Calculated properties

Pt5Se6Te4 [P-1], neutral Pt-on-Te antisite (site 1 of 2), 30-atom cell
functional: r2SCAN+rVV10
mean radial shift ⟨Δr⟩ of the defect's first neighbours (negative if inward): -0.068 Å
largest atomic shift in the host crystal: 0.123 Å

Cu2 Rh1 Zn5 [No. 12], neutral vacancy on the Rh sublattice, 32-atom cell
functional: DFT-r2SCAN
mean radial shift ⟨Δr⟩ of the defect's first neighbours (negative if inward): -0.010 Å
largest atomic shift in the host crystal: 0.043 Å

Ta3W4Mo2 [P-3m1], neutral Ta-on-W antisite (next to 3 Mo, 4 Ta and 1 W), 36-atom cell
functional: DFT-r2SCAN
mean radial shift ⟨Δr⟩ of the defect's first neighbours (negative if inward): 0.022 Å
largest atomic shift in the host crystal: 0.025 Å

Ge3 Si11 [No. 8], neutral vacancy on the Si sublattice (site 3 of 11), 28-atom cell
functional: DFT-PBEsol
mean radial shift ⟨Δr⟩ of the defect's first neighbours (negative if inward): -0.574 Å
largest atomic shift in the host crystal: 2.080 Å

Ag1 C1 Cr1 Y2 [No. 123], neutral vacancy on the Cr sublattice, 30-atom cell
functional: DFT-r2SCAN
mean radial shift ⟨Δr⟩ of the defect's first neighbours (negative if inward): 0.138 Å
largest atomic shift in the host crystal: 0.138 Å

C1 Li1 O2 [No. 14], neutral vacancy on the C sublattice, 32-atom cell
functional: DFT-PBEsol
mean radial shift ⟨Δr⟩ of the defect's first neighbours (negative if inward): -0.638 Å
largest atomic shift in the host crystal: 1.315 Å

Al2 As3 Ga2 Sb1 [No. 8], neutral vacancy on the Sb sublattice (site 1 of 2), 48-atom cell
functional: DFT-r2SCAN
mean radial shift ⟨Δr⟩ of the defect's first neighbours (negative if inward): -0.393 Å
largest atomic shift in the host crystal: 0.606 Å

Co2 Pd1 Pt1 Si2 [No. 99], neutral vacancy on the Si sublattice (next to 4 Co, 1 Pd and 4 Pt), 24-atom cell
functional: DFT-PBEsol
mean radial shift ⟨Δr⟩ of the defect's first neighbours (negative if inward): -0.060 Å
largest atomic shift in the host crystal: 0.142 Å

C1 La1 N2 O2 Y1 [No. 156], neutral vacancy on the La sublattice, 28-atom cell
functional: DFT-r2SCAN
mean radial shift ⟨Δr⟩ of the defect's first neighbours (negative if inward): 0.218 Å
largest atomic shift in the host crystal: 0.310 Å

HfZr4NbN6 [P3m1], neutral Zr vacancy (site 2 of 4), 36-atom cell
functional: DFT-r2SCAN
mean radial shift ⟨Δr⟩ of the defect's first neighbours (negative if inward): 0.072 Å
largest atomic shift in the host crystal: 0.086 Å

InGaAl2N4 [P3m1], neutral Al-on-Ga antisite (site 1 of 2), 48-atom cell
functional: DFT-r2SCAN
mean radial shift ⟨Δr⟩ of the defect's first neighbours (negative if inward): -0.051 Å
largest atomic shift in the host crystal: 0.054 Å

Ba1 Sr1 Te2 [No. 166], neutral vacancy on the Te sublattice, 28-atom cell
functional: DFT-r2SCAN
mean radial shift ⟨Δr⟩ of the defect's first neighbours (negative if inward): 0.075 Å
largest atomic shift in the host crystal: 0.102 Å

Al2 Ga2 In3 P7 [No. 160], neutral vacancy on the Ga sublattice (site 1 of 2), 42-atom cell
functional: DFT-r2SCAN
mean radial shift ⟨Δr⟩ of the defect's first neighbours (negative if inward): -0.653 Å
largest atomic shift in the host crystal: 2.208 Å

Ag4 Al3 [No. 146], neutral Al on the Ag site (site 1 of 2), 28-atom cell
functional: DFT-r2SCAN
mean radial shift ⟨Δr⟩ of the defect's first neighbours (negative if inward): -0.016 Å
largest atomic shift in the host crystal: 0.056 Å

B2 Mo1 Ni1 [No. 62], neutral Ni on the Mo site, 32-atom cell
functional: DFT-r2SCAN
mean radial shift ⟨Δr⟩ of the defect's first neighbours (negative if inward): -0.022 Å
largest atomic shift in the host crystal: 0.080 Å

Al1 In2 Te4 [No. 121], neutral vacancy on the Te sublattice, 28-atom cell
functional: DFT-r2SCAN
mean radial shift ⟨Δr⟩ of the defect's first neighbours (negative if inward): -0.668 Å
largest atomic shift in the host crystal: 0.797 Å

Mg3CdF8 [Cmmm], neutral F vacancy (next to 3 Mg), 24-atom cell
functional: DFT-PBEsol
mean radial shift ⟨Δr⟩ of the defect's first neighbours (negative if inward): 0.264 Å
largest atomic shift in the host crystal: 0.293 Å

Mo1 Nb2 Ru1 [No. 123], neutral Mo on the Ru site, 32-atom cell
functional: DFT-r2SCAN
mean radial shift ⟨Δr⟩ of the defect's first neighbours (negative if inward): -0.005 Å
largest atomic shift in the host crystal: 0.020 Å

Ge1 Pt7 [No. 225], neutral vacancy on the Pt sublattice (next to 12 Pt), 32-atom cell
functional: DFT-r2SCAN
mean radial shift ⟨Δr⟩ of the defect's first neighbours (negative if inward): -0.064 Å
largest atomic shift in the host crystal: 0.064 Å

Co1 Sb1 Th1 [No. 216], neutral vacancy on the Sb sublattice, 48-atom cell
functional: DFT-r2SCAN
mean radial shift ⟨Δr⟩ of the defect's first neighbours (negative if inward): 0.376 Å
largest atomic shift in the host crystal: 0.376 Å

BeAs2 [P21/c], neutral As vacancy (site 3 of 4), 48-atom cell
functional: DFT-r2SCAN
mean radial shift ⟨Δr⟩ of the defect's first neighbours (negative if inward): 0.055 Å
largest atomic shift in the host crystal: 0.342 Å

MgLa2Ni4Sb3 [P-4m2], neutral Mg-on-Sb antisite (5-fold site), 30-atom cell
functional: DFT-r2SCAN
mean radial shift ⟨Δr⟩ of the defect's first neighbours (negative if inward): 0.169 Å
largest atomic shift in the host crystal: 0.277 Å

Al2 Cu1 Ni1 Ru2 [No. 99], neutral Ni on the Cu site, 24-atom cell
functional: DFT-r2SCAN
mean radial shift ⟨Δr⟩ of the defect's first neighbours (negative if inward): -0.015 Å
largest atomic shift in the host crystal: 0.028 Å

Ca1 Sn2 Zn2 [No. 129], neutral vacancy on the Zn sublattice (5-fold site), 30-atom cell
functional: DFT-r2SCAN
mean radial shift ⟨Δr⟩ of the defect's first neighbours (negative if inward): -0.190 Å
largest atomic shift in the host crystal: 0.433 Å